{"compound": "cadmium-doped GaAlAs2 (P-4m2) with [Cd_Al] = 1.4×10²¹ cm⁻³ (12.5% of that sublattice)", "system": "ordered alloy, neutral dopants in a periodic supercell, undoped r2SCAN lattice parameters, without SOC", "method": "r2SCAN", "remark": "not checked against measurements", "shift of the valence band edge on doping (aligned at the host's cores) [eV]": 0.193, "spectral weight kept by the valence band edge [%]": 87, "share of the valence band edge on Cd [%]": 5.2, "shift of the conduction band edge on doping (aligned at the host's cores) [eV]": 0.072, "spectral weight kept by the conduction band edge [%]": 97, "share of the conduction band edge on Cd [%]": 0.5}
{"compound": "first activated complex in the wet etching of the Si-N bond of silicon nitride cluster Si(NH2)F2-NHSiH3 by OH⁻ with N(CH3)4⁺ in water", "system": "3 further explicit waters, etchant at 1 mol/L, its parts already together, associative path; at this point: Si-O forms and H transfer", "method": "ωB97M-V/SMD//B3LYP-D4", "remark": "the vibrations don't confirm a saddle", "Si-N Wiberg bond order (bond to the leaving group)": 0.82, "intrinsic atomic orbital charge on the central Si [e]": 1.94, "intrinsic atomic orbital charge on the leaving N [e]": -1.20, "Si-O Wiberg bond order (forming bond)": 0.07}
{"compound": "aluminium nitride (AlN)", "system": "rhenium atom occupying an aluminum lattice site, net spin moment: 1 μB for charge -1, 0 μB for charge -2, metastable defect configuration for charge -1", "method": "HSE06 + one-dimensional multiphonon theory", "remark": "such values missed their lab check badly, and real capture can be far faster", "direct multiphonon capture cross-section at 300 K (electron capture at charge -1) [cm²]": 9.8e-17, "direct multiphonon capture cross-section at 150 K (electron capture at charge -1) [cm²]": 2.3e-17, "direct multiphonon capture cross-section at 450 K (electron capture at charge -1) [cm²]": 1.8e-16, "direct multiphonon capture coefficient at 300 K (electron capture at charge -1) [cm³/s]": 2.1e-09, "activation energy of the capture cross-section near 300 K (electron capture at charge -1) [eV]": 0.04}
{"compound": "(CH3)3CNH2 adsorbate on Rh(111) with an existing adlayer of 1.9 C5H4Me per nm²", "system": "cell cross-section 1.57 nm^2", "method": "r²SCAN+rVV10//rev-vdW-DF2", "remark": "the same calculation in rev-vdW-DF2 missed its lab check on clean surfaces; the slab's lower magnetic state isn't used; the clean surface's cell may differ in width", "change in adsorption energy from the clean surface (positive if weaker) [eV]": 0.23}
{"compound": "(2×1) Ge(100) with one fluorine atom chemisorbed on each atom of the surface dimers", "system": "etch step (*Ge)2(*GeF)GeF + HCl(g) → (*Ge)2GeClF + *GeHF (HCl breaking the Ge-Ge dimer bond), supercell cross-section 1.28 nm²", "method": "rev-vdW-DF2//r²SCAN+rVV10", "remark": "r2SCAN+rVV10 missed its lab check on barriers", "activation barrier (from the adsorbed state) [eV]": 0.92, "transition-state energy (relative to the separated reactants) [eV]": 0.62, "reverse barrier [eV]": 1.53, "overall barrier (largest rise from any state to a later one) [eV]": 0.92}
{"compound": "diffusion of the pair of substitutional Si and a vacancy on Rh sites along the Σ5 (310)[001] symmetric tilt grain boundary in CsCl-type RhAl", "method": "r2SCAN", "remark": "not checked against measurements", "segregation energy from the same defect in bulk RhAl (negative if bound) [eV]": -2.62}
{"compound": "vacant O site near the interface of the HfO2/SiO2 stack on the (110) face of Si", "system": "in amorphous SiO2, 1.2 Å from interface 1 with the upper Si(110) face, site coordinated by 2 Si", "method": "HSE06", "remark": "one site in one model; a metastable level; not converged with the cell's size; this method missed its lab check", "transition level above valence band of Si (+2/+1) [eV]": 0.20, "transition level below conduction band of Si (+2/+1) [eV]": 0.92, "transition level above valence band of amorphous SiO2 (+2/+1) [eV]": 3.78, "transition level below conduction band of amorphous SiO2 (+2/+1) [eV]": 3.69, "transition level above valence band of amorphous HfO2 (+2/+1) [eV]": 3.06, "transition level below conduction band of amorphous HfO2 (+2/+1) [eV]": 2.50}
{"compound": "surface reaction CH3CH2I_ads → CH3CHI_ads + H_ads on Mo(110) with 8.9 × 10¹⁴ cm⁻² of preadsorbed Cl", "system": "cell cross-section 1.12 nm^2", "method": "optB88-vdW//rev-vdW-DF2", "remark": "the same calculation in rev-vdW-DF2 missed its lab check on clean surfaces' barriers; the layer rearranges into a higher form than its reference, and a lower one may exist", "activation barrier from the adsorbed reactant [eV]": 2.04, "reverse activation barrier from the separately adsorbed products [eV]": 0.48, "energy of the transition state relative to the gas-phase reactant [eV]": 1.61}
{"compound": "monoclinic hafnium(IV) oxide", "system": "silicon atom occupying a hafnium lattice site neighboring a zirconium atom occupying a hafnium lattice site, charge +1, spin 1/2, about C1 symmetry, nucleus: Hf with 7 O at 2.02 to 2.39 Å, 2.07 Å from the atom with the most spin", "method": "r²SCAN on HSE06 geometries", "remark": "the isotropic part lacks core polarization", "isotropic ¹⁷⁷Hf hyperfine coupling a [MHz]": -19.8, "axial ¹⁷⁷Hf hyperfine coupling b (A∥ = a + 2b) [MHz]": -0.87}
{"compound": "amorphous In-Zn mixed oxide with a molar In-to-Zn ratio of 5:1", "system": "O atom (bonded to 3 In; to 4 In without the defect; 1.81 Å from the defect) at an O vacancy (charge +2; the missing O was bonded to 3 In; nearest metals In at 1.9 Å, In at 2.0 Å, In at 2.2 Å, In at 3.7 Å and In at 3.9 Å)", "method": "r2SCAN", "remark": "not checked against measurements; a learned potential made the glass; without the cell's charged background, about 0.2 eV higher per unit of positive charge; with the core hole its sign may differ", "initial-state O 1s binding-energy shift (relative to its element's mean in the defect-free film) [eV]": -0.16, "initial-state O 1s binding-energy shift (relative to the same atom without the defect) [eV]": -0.10}
{"compound": "wurtzite Al0.67Sc0.33N(0001) capacitor with short-circuited Mo(110) electrodes", "system": "8 cation planes thick, ordered alloy with zigzag chains of the rarer cation, bcc Mo strained to fit the film, single domain, with Ga in place of all the outermost cations at its top interface, polarized away from the top interface", "method": "RPBE on r²SCAN+rVV10 geometries", "remark": "not checked against measurements; an interface reacted", "out-of-plane electric field in the film (negative if it opposes the polarization) [MV/cm]": 4.6}
{"compound": "diamond(110) otherwise covered with H", "system": "reaction CH3* → CH2* + H* (decomposition of an adsorbed fragment; the group's H moves to a surface C atom that is bonded to its site) at two bonded surface atoms (C-CH3 and bare C), slab area 1.07 nm² per cell", "method": "r²SCAN+rVV10", "remark": "its k-points omit Γ, so the gap may be too wide", "highest occupied level of the slab (before the step, relative to vacuum) [eV]": -3.55, "lowest unoccupied level of the slab (before the step, relative to vacuum) [eV]": -1.21}